DFT (r2SCAN) gives the Pt-In compound PtIn5 (space group C2/m, monoclinic) a N(E) within ~0.4 eV of EF of 0.226 states/eV per atom.

DFT (r2SCAN) gives MgCdZr6 (space group Cmmm) a N(E) within ~0.4 eV of EF of 0.941 states/eV per atom, a Voigt–Reuss–Hill shear modulus of 43.74 GPa, a polycrystalline Young's modulus (Hill) of 112.7 GPa, an energy of mixing ΔE_mix (reference states: MgZr3 and CdZr3, both in space group I4/mmm) of 2.978 meV atom⁻¹, a Poisson's ratio (Hill) of 0.288 and a longitudinal sound speed in the polycrystalline material of 4.804 km s⁻¹.

DFT (PBEsol) gives Cd substituting for Cu in Cu2GeS3 (space group Imm2) (1 in 10) a N(E) within ~0.4 eV of EF of 0.143 states/eV per atom.

r2SCAN+SOC gives the neutral carbon vacancy (site 1 of 4) in hafnium tantalum carbide (Hf3Ta4C7) (space group C2/m, monoclinic) (cell size N_atoms = 42) a N(E) within ~0.4 eV of EF of 0.221 states/eV per atom.

r2SCAN+rVV10+SOC predicts that platinum antimonide (Pt8Sb) (space group I4/mmm, tetragonal) has a N(E) within ~0.4 eV of EF of 0.895 states/eV per atom.

hybrid DFT (HSE06) gives a neutral Ru vacancy in TaRuCo2 (space group I4/mmm) (32-atom cell) a N(E) within ~0.4 eV of EF of 0.647 states/eV per atom.

vdW-DF-cx gives chlorine substituting for boron in palladium nickel boride (PdNi2B) (space group Cmcm, orthorhombic) (1 out of 6) a N(E) within ~0.4 eV of EF of 0.835 states/eV per atom.

hybrid DFT (HSE06) gives neutral interstitial tellurium in InGeGaTe3 (space group P3m1, trigonal) (cell size N_atoms = 24) a N(E) within ~0.4 eV of EF of 0.306 states/eV per atom.

DFT (r2SCAN) gives europium mercury tin sulfide (EuHgSnS4) (space group Ama2, orthorhombic) a N(E) within ~0.4 eV of EF of 1.193 states/eV per atom, a spin polarization near the Fermi level of 93.14 % and a maximum spin magnetic moment on a single atom of 6.877 Bohr magnetons.

OFR2 gives nickel substituting for palladium (next to 3 Ag, 6 Pd and 5 Sc) in Sc-Pd-Ag compound Sc3Pd4Ag (space group R-3m, rhombohedral) (1 out of 16) a N(E) within ~0.4 eV of EF of 0.591 states/eV per atom.

HSE03 gives zirconium platinum nitride (Zr3PtN) (space group Cmcm, orthorhombic) a N(E) within ~0.4 eV of EF of 0.460 states/eV per atom.

DFT (r2SCAN) predicts that Fe substituting for Co (6-fold site) in Sc3Co2In4 (space group P-6) (1 in 6) has a N(E) within ~0.4 eV of EF of 0.564 states/eV per atom, a spin polarization near the Fermi level of -27.27 %, a net spin magnetic moment per cell of 4.179 Bohr magnetons and a maximum spin magnetic moment on a single atom of 2.670 Bohr magnetons.

DFT (LDA) gives silver substituting for platinum (site 1 of 4) in La-Y-Pt compound La3YPt8 (space group Cm, monoclinic) (1 out of 24) a N(E) within ~0.4 eV of EF of 0.515 states/eV per atom.

DFT (LDA) predicts that the neutral arsenic vacancy in strontium palladium tin arsenide (SrPd2SnAs) (space group P4/nmm, tetragonal) (cell size N_atoms = 30) has a N(E) within ~0.4 eV of EF of 0.482 states/eV per atom.

MN12-SX gives CaBSi (space group P-6m2) a N(E) within ~0.4 eV of EF of 0.264 states/eV per atom.

r2SCAN+SOC gives a neutral In vacancy in PdAu2In (space group P4/mmm) (32-atom cell) a N(E) within ~0.4 eV of EF of 0.346 states/eV per atom.

DFT (r2SCAN) predicts that a neutral Ge-on-Si antisite in MoGeSi (space group P4/nmm) (24-atom cell) has a N(E) within ~0.4 eV of EF of 0.127 states/eV per atom.

DFT (LDA) gives gallium substituting for iridium in Ir-Al compound IrAl3 (space group P63/mmc, hexagonal) (5.56% Ga substitution) a N(E) within ~0.4 eV of EF of 0.234 states/eV per atom.

DFT (PBEsol) predicts that the Lu-Ni-Pb compound LuNiPb (space group P-62m, hexagonal) has a N(E) within ~0.4 eV of EF of 0.417 states/eV per atom.

DFT (r2SCAN) predicts that the Fe-Co-Pt compound FeCo2Pt3 (space group Cm, monoclinic) has a N(E) within ~0.4 eV of EF of 0.791 states/eV per atom, a spin polarization near the Fermi level of -56.07 % and a maximum spin magnetic moment on a single atom of 3.127 Bohr magnetons.

optB88-vdW gives a neutral Se vacancy (site 2 of 4) in NbWMo2Se8 (space group Imm2) (24-atom cell) (remark: doubtful: the cell's symmetry or starting geometry may have kept it from a lower structure) a N(E) within ~0.4 eV of EF of 0.387 states/eV per atom.

OFR2 gives a neutral Ca vacancy in Ca2Rh3P (space group R-3m) (24-atom cell) a N(E) within ~0.4 eV of EF of 0.537 states/eV per atom.

WC predicts that the Ti-Rh compound Ti2Rh (space group I4/mmm, tetragonal) has a N(E) within ~0.4 eV of EF of 0.658 states/eV per atom.

DFT (PBEsol) predicts that Zr substituting for Ti (site 2 of 3) in Ti3VO6 (space group Pm) (1 in 9) has a N(E) within ~0.4 eV of EF of 0.476 states/eV per atom, a spin polarization near the Fermi level of -0.85 %, a net spin magnetic moment per cell of 2.6 Bohr magnetons and a maximum spin magnetic moment on a single atom of 1.333 Bohr magnetons.

HISS gives the neutral zinc vacancy (site 2 of 3) in barium gold zinc germanide (Ba2Au3Zn4Ge) (space group P-4m2, tetragonal) (cell size N_atoms = 30) a N(E) within ~0.4 eV of EF of 0.345 states/eV per atom.

BEEF-vdW gives a neutral titanium antisite on the tantalum site in titanium tantalum niobium carbide (Ti2TaNbC4) (space group R-3m, rhombohedral) (cell size N_atoms = 32) a N(E) within ~0.4 eV of EF of 0.304 states/eV per atom.

DFT (r2SCAN) gives lanthanum iridium palladium silicide (La2Ir3PdSi4) (space group P-4m2, tetragonal) a N(E) within ~0.4 eV of EF of 0.565 states/eV per atom.

hybrid DFT (HSE06) predicts that B substituting for C (next to 3 Mo and 3 Ti) in TiMo3C2N2 (space group P3m1) (1 in 8) has a N(E) within ~0.4 eV of EF of 0.232 states/eV per atom, a spin polarization near the Fermi level of -1.94 %, a net spin magnetic moment per cell of 4.35 Bohr magnetons and a maximum spin magnetic moment on a single atom of 0.578 Bohr magnetons.

hybrid DFT (HSE06) gives a neutral oxygen interstitial in Y6As5Bi (space group C2/m, monoclinic) (cell size N_atoms = 36) a N(E) within ~0.4 eV of EF of 0.070 states/eV per atom.

DFT (r2SCAN) gives Sr2Ni2As2N (space group P-1, triclinic) a N(E) within ~0.4 eV of EF of 0.586 states/eV per atom.

DFT (r2SCAN) predicts that the Ca-Cd-Zn compound CaCdZn2 (space group P21/m, monoclinic) has a N(E) within ~0.4 eV of EF of 0.497 states/eV per atom.

hybrid DFT (HSE06) predicts that the Pt-Ni-Cu-Al compound Pt3NiCuAl3 (space group R3, rhombohedral) has a N(E) within ~0.4 eV of EF of 0.343 states/eV per atom.